{"formula": "unsupported (0001) film of hexagonal (P-3m1) La2O3, 6 cation layers thick", "case": "3.9 × 3.9 × 6.1 Å indexing cell, p(2×2), bare, 2 Sr_La with 1 V_O per 53 Å² cell, surface-cation-layer dopants", "xc": "one-shot HSE06 on r2SCAN+rVV10 orbitals and geometries", "remark": "the same calculation in r2SCAN+rVV10 missed its lab check", "Sr dopant segregation energy from the center of the film (negative favors segregation) [eV per Sr]": -0.151}
{"formula": "(100)-cut slab of B1-MgO (Fm-3m) with 7 cationic layers and vacuum on both sides", "case": "3×3, bare, 1 Sr for Mg per cell (79 Å²), dopants in the cation layer just beneath the outermost one", "xc": "PBEsol on r2SCAN+rVV10 geometries", "remark": "the same calculation in r2SCAN+rVV10 missed its lab check", "Sr dopant segregation energy from the center of the film (negative favors segregation) [eV per Sr]": -0.112}
{"formula": "a free-standing (010) film of 6 cation layers cut from polar orthorhombic (Pca21) ZrO2", "case": "polar axis c, 2×1 cell, bare, doped with 1 Sr for Zr and 1 O vacancy per 54 Å² cell, dopants in the second cation layer", "xc": "r2SCAN+rVV10", "remark": "this method missed its lab check; includes a rearrangement of a face with the dopants in the middle", "Sr dopant segregation energy from the center of the film (negative favors segregation) [eV per Sr]": 0.221}